## FeInO3 [R32]
r2SCAN results
remark: not the ground state; doubtful: it includes the strain energy of another functional's geometry
energy of formation: -1.66 eV per atom

## SmS [Fm-3m], +2% uniaxial strain along [110]
PBEsol results
density of states within about 0.2 eV of the Fermi level: 4.039 states/eV per atom
mean Fermi velocity: 0.517 10⁵ m/s
spin polarisation near the Fermi level: 95.75 %
largest spin moment on one atom: 5.471 μB
energy relative to the unstrained cell: 2.495 meV/atom
uniaxial stress, positive in tension: 1.827 GPa

## TiSi2O6 [C222]
RPBE results
volume: 16.4 Å³ per atom

## WMo3 [P2/m], (001) biaxial strain, ε = +1.5%
PBE results
density of states within about 0.2 eV of the Fermi level: 0.594 states/eV per atom